First-principles data

Formula & Symmetry & Method & Result \\
\hline
Nb2Fe3Co & R-3m & DFT (r2SCAN) & incompressibility 177 GPa \\
monoclinic HfMo2O8 & C2/c & hybrid DFT (HSE06) & calculated smallest direct gap 4.45 eV; calculated Eg (with SOC) 4.38 eV; calculated spin-orbit-corrected direct band-gap energy 4.45 eV \\
Gd2RhGa4Ge2 & I4/mmm & DFT (r2SCAN) & orbital-resolved DOS at EF for Gd 5d (eV⁻¹ per Gd atom) 0.41; orbital-resolved DOS at EF for Gd 4f (eV⁻¹ per Gd atom) 0.058; orbital-resolved DOS at EF for Rh 4d (eV⁻¹ per Rh atom) 0.18; orbital-resolved DOS at EF for Ga 4s (eV⁻¹ per Ga atom) 0.050; orbital-resolved DOS at EF for Ga 4p (eV⁻¹ per Ga atom) 0.13; orbital-resolved DOS at EF for Ge 4s (eV⁻¹ per Ge atom) 0.015 \\
SrHfO3 & R-3 & DFT (r2SCAN) & Hf 5d electron count per atom (filled states) 1.7; band center ε_5d − E_VBM of occupied Hf states -2.48 eV; O 2p electron count per atom (filled states) 5.1; band center ε_2p − E_VBM of occupied O states -1.49 eV \\